Computed values

r2SCAN run on Heusler FeCo₂Ga, +0.8% biaxial strain in the (001) plane finished: electronic DOS in a window of about ±0.2 eV centered on the Fermi energy = 0.420 states/eV per atom, average vF = 4.729 10⁵ m/s, spin polarisation of the electronic states near the Fermi level = -12.48 %, maximum local spin moment = 2.967 μB, strain energy Es = 1.290 meV/atom, average in-plane normal stress (+ tensile, − compressive) = 2.063 GPa
vdW-DF2 run on V₂Pd₅Pt in I4/mmm (remark: not the ground state) finished: electronic DOS in a window of about ±0.2 eV centered on the Fermi energy = 1.236 states/eV per atom, spin polarisation of the electronic states near the Fermi level = 79.45 %, maximum local spin moment = 1.444 μB
SCAN+rVV10 run on BiTe₂ in P1̄ finished: electronic DOS in a window of about ±0.2 eV centered on the Fermi energy = 0.347 states/eV per atom
LDA run on PtCu₂ in Fm3̄m, on the lattice of PtAl2 finished: electronic DOS in a window of about ±0.2 eV centered on the Fermi energy = 0.455 states/eV per atom, average vF = 3.383 10⁵ m/s
BLYP run on Pt₂Zn₂Ge in P3̄m1 (remark: doubtful: it relaxed to a cell whose proportions differ from the given one's by over 8%) finished: electronic DOS in a window of about ±0.2 eV centered on the Fermi energy = 0.311 states/eV per atom
LDA run on ZrAgIn₂ in P4/mmm finished: electronic DOS in a window of about ±0.2 eV centered on the Fermi energy = 0.368 states/eV per atom, average vF = 5.901 10⁵ m/s
HSE06 run on TiIrRhCd in F4̄3m finished: electronic DOS in a window of about ±0.2 eV centered on the Fermi energy = 0.107 states/eV per atom, G_VRH = 87.29 GPa, Young's modulus E in the Hill approximation = 230.6 GPa, Poisson's ratio (Hill) = 0.321, isotropic aggregate VP = 5.161 km s⁻¹, polycrystalline shear wave velocity = 2.652 km s⁻¹
PBEsol run on Ga₂Al₂N₃P in P3m1, +0.8% uniaxial strain along [1-100] finished: electronic DOS in a window of about ±0.2 eV centered on the Fermi energy = 0.079 states/eV per atom, strain energy Es = 0.438 meV/atom, applied uniaxial stress (σ > 0 for tension) = 1.538 GPa
PBEsol run on Fe2CoNi3 in P2/m finished: electronic DOS in a window of about ±0.2 eV centered on the Fermi energy = 0.770 states/eV per atom, spin polarisation of the electronic states near the Fermi level = -55.93 %, maximum local spin moment = 2.594 μB
PBEsol run on In2Al3Sb5 in R-3m finished: electronic DOS in a window of about ±0.2 eV centered on the Fermi energy = 0.588 states/eV per atom
PBEsol run on YZn₂Al in R3̄m, on the lattice of YPd2Al finished: electronic DOS in a window of about ±0.2 eV centered on the Fermi energy = 0.396 states/eV per atom, average vF = 6.215 10⁵ m/s, free-carrier plasma energy averaged over all directions = 5.090 eV, unscreened plasma energy in the basal plane = 4.665 eV, intraband plasma frequency ωp (E ∥ c) = 5.848 eV, ρ0λ averaged over transport directions = 13.76 10⁻¹⁶ Ω m²
r2SCAN run on Ta₂V₃Co in R3̄m finished: electronic DOS in a window of about ±0.2 eV centered on the Fermi energy = 1.142 states/eV per atom
r2SCAN+rVV10 run on TiRh₂Al₃ in P4/mmm, -0.75% biaxial strain in the (001) plane finished: electronic DOS in a window of about ±0.2 eV centered on the Fermi energy = 0.388 states/eV per atom, strain energy Es = 1.216 meV/atom, average in-plane normal stress (+ tensile, − compressive) = -1.751 GPa
HSE06 run on Hf₅W in P4/mmm finished: electronic DOS in a window of about ±0.2 eV centered on the Fermi energy = 1.077 states/eV per atom, G_VRH = 49.28 GPa, Young's modulus E in the Hill approximation = 128.7 GPa, elastic tensor component C11 = 194.6 GPa, elastic tensor component C12 = 64.19 GPa, elastic tensor component C13 = 89.48 GPa
optB88-vdW+SOC run on Cr₂FeAl in Pmmm, -2.4% biaxial strain in the (001) plane finished: electronic DOS in a window of about ±0.2 eV centered on the Fermi energy = 0.992 states/eV per atom, maximum local spin moment = 0.004 μB
LDA run on ordered Mg₀.₅Zn₀.₅Zr₂ in P4/mmm (remark: doubtful: it relaxed to a cell whose proportions differ from the given one's by over 8%) finished: electronic DOS in a window of about ±0.2 eV centered on the Fermi energy = 0.928 states/eV per atom